{"formula": "a-SiO₂ (4.1 OH/nm²)", "case": "reaction O-H* + Ru(EtCp)2 → O-Ru(EtCp)* + EtCpH (Ru(EtCp)2 = bis(ethylcyclopentadienyl)ruthenium) at a full inhibitor layer of (dimethylamino)dimethyl(3,3,3-trifluoropropyl)silane (bound by SiMe2(C2H4CF3)(NMe2) + H* → SiC5H10F3* + C2H7N; 2.1 per nm²), less one molecule per cell,, 1.45 nm² cell, gas at 10 Pa", "xc": "transition-state theory on ωB97M-V//r²SCAN+rVV10", "remark": "not checked against measurements; from a constrained structure, not a true saddle; one patch of a glass that a learned potential made; the slab has a lower form; with estimated vibrations", "Arrhenius activation energy for reaction from the adsorbed state (250 °C) [eV]": 2.86, "log10 k_fwd (k_fwd in s⁻¹, adsorbed reactant) at 250 °C": -16.5, "common logarithm of the rate coefficient for the reverse process (per second) at 250 °C": 1.7, "log10 of the probability of reaction per gas-surface collision at 250 °C": -23.5}
{"formula": "W(110) (clean surface)", "case": "reaction MoCl5 → MoCl4* + Cl* at a full inhibitor layer of phenylphosphonic acid (bound by PhPO3H2 → PC6H6O3* + ½ H2; 2.0 per nm²), less one molecule per cell,, 1.48 nm² cell", "xc": "rev-vdW-DF2//r²SCAN+rVV10", "remark": "not checked against measurements; from a constrained structure, not a true saddle", "transition-state energy referenced to the reactants at infinite separation [eV]": -6.07, "activation barrier from the adsorbed state [eV]": 0.06, "shift of the transition-state energy by the inhibitor, inhibited less uninhibited surface, each at its best site [eV]": 0.07}
{"formula": "a-HfO₂ (6.7 OH/nm²)", "case": "reaction O-H* + Hf(NO3)4 → O-Hf(NO3)3* + HNO3 at a full inhibitor layer of acetic acid (bound by AcOH + OH* → C2H3O2* + H2O; 6.7 per nm²), less one molecule per cell,, 1.19 nm² cell", "xc": "r²SCAN+rVV10", "remark": "not checked against measurements; a surface atom is drawn up, over an unknown barrier; one patch of a glass that a learned potential made", "reaction energy to the adsorbed products, relative to the separated reactants [eV]": -0.71, "reaction energy from the separated reactants to the separated products [eV]": -0.22}
{"formula": "bare Ru(0001)", "case": "reaction MeSO3H → O3SMe* + H* (by O-H scission; MeSO3H = methanesulfonic acid), 1.01 nm² cell, gas at 10 Pa", "xc": "transition-state theory on rev-vdW-DF2//r²SCAN+rVV10", "remark": "this method missed its lab check on sticking probabilities; a lower, reacted state exists", "log10(r_net / s⁻¹) per site at 150 °C, competing reactions neglected": 4.4, "log10(r_net / s⁻¹) per site at 250 °C, competing reactions neglected": 4.4, "log10(r_net / s⁻¹) per site at 350 °C, competing reactions neglected": 4.3, "log10(r_net / s⁻¹) per site at 450 °C, competing reactions neglected": 4.3}
{"formula": "bare TiN(100)", "case": "tricarbonyl(trimethylenemethane)ruthenium adsorbed on a full inhibitor layer of butylsilane (bound by SiH3(nBu) → SiC4H11* + ½ H2; 5.6 per nm²), less one molecule per cell,, 1.78 nm² cell", "xc": "rev-vdW-DF2//r²SCAN+rVV10", "remark": "not checked against measurements", "non-dissociative adsorption energy (negative if bound) [eV]": -0.47}
{"formula": "Cu(111) (clean surface)", "case": "reaction Ru(PhEt)(Et-chd) → Ru(Et-chd)* + PhEt* (Ru(PhEt)(Et-chd) = (1-ethyl-1,4-cyclohexadiene)(ethylbenzene)ruthenium) at a full inhibitor layer of butanethiol (bound by BuSH → C4H9S* + ½ H2; 6.1 per nm²), less one molecule per cell,, 1.48 nm² cell, gas at 10 Pa", "xc": "transition-state theory on rev-vdW-DF2//r²SCAN+rVV10", "remark": "not checked against measurements; a surface atom is drawn up, over an unknown barrier; from a constrained structure, not a true saddle; the inhibitors move aside, over an unknown barrier; with estimated vibrations", "log10 k_fwd (k_fwd in s⁻¹, adsorbed reactant) at 250 °C": -17.7}
{"formula": "β-Si3N4(0001) with 6.0 Si-H and 6.0 NH per nm²", "case": "reaction Si-H* + Hf(NMe2)4 → Si-NMe2* + HfH(NMe2)3 (Hf(NMe2)4 = tetrakis(dimethylamido)hafnium), 1.50 nm² cell", "xc": "r²SCAN+rVV10", "remark": "this method missed its lab check on barriers", "activation barrier from the adsorbed state [eV]": 1.30, "transition-state energy referenced to the reactants at infinite separation [eV]": 0.46}
{"formula": "amorphous Al2O3 with 7.2 OH per nm²", "case": "reaction [C5H7O2]* + WCl5 → Cl* + [C5H7O2]WCl4* at a full inhibitor layer of acetylacetone (enol) (bound by Hacac + OH* → C5H7O2* + H2O; 3.6 per nm²), less one molecule per cell,, 1.11 nm² cell, gas at 10 Pa", "xc": "transition-state theory on optB88-vdW//r²SCAN+rVV10", "remark": "not checked against measurements; a surface atom is drawn up, over an unknown barrier; from a constrained structure, not a true saddle; includes a rearrangement of the surface; one patch of a glass that a learned potential made; the product can fall back, so it assumes a further step that takes 1 s; the slab has a lower form; with estimated vibrations", "log10(r_net / s⁻¹) per site at 250 °C, competing reactions neglected": 0.3, "log10(r_net / s⁻¹) per site at 400 °C, competing reactions neglected": -2.9, "log10(r_net / s⁻¹) per site at 550 °C, competing reactions neglected": -4.9}
{"formula": "disordered RuO₂ layer on Ru(0001), with 3.8 OH per nm² (a model of ruthenium's native oxide)", "case": "tricarbonyl(trimethylenemethane)ruthenium adsorbed on a full inhibitor layer of butylphosphonic acid (bound by BuPO3H2 + OH* → PC4H10O3* + H2O; 3.8 per nm²), 1.57 nm² cell", "xc": "transition-state theory on optB88-vdW//r²SCAN+rVV10", "remark": "not checked against measurements; its electronic state is in doubt; one patch of a glass that a learned potential made; with estimated vibrations", "kB T² d ln k_des/dT for molecular desorption at 250 °C [eV]": 0.76, "log10 of the molecular desorption rate constant in s⁻¹ at 150 °C": 8.5, "log10 of the molecular desorption rate constant in s⁻¹ at 250 °C": 10.2, "log10 of the molecular desorption rate constant in s⁻¹ at 350 °C": 11.4}
{"formula": "Mo(110) (clean surface)", "case": "reaction MoF6 → MoF5* + F* at a full inhibitor layer of acetylacetone (enol) (bound by Hacac → C5H7O2* + ½ H2; 3.3 per nm²), 1.54 nm² cell, gas at 10 Pa", "xc": "transition-state theory on optB88-vdW//r²SCAN+rVV10", "remark": "not checked against measurements; each molecule is taken to wait as the bound ion; the adsorbed precursor is ionized, so this holds only at about one per cell; with estimated vibrations", "log10 k_fwd (k_fwd in s⁻¹, adsorbed reactant) at 400 °C": -1.3}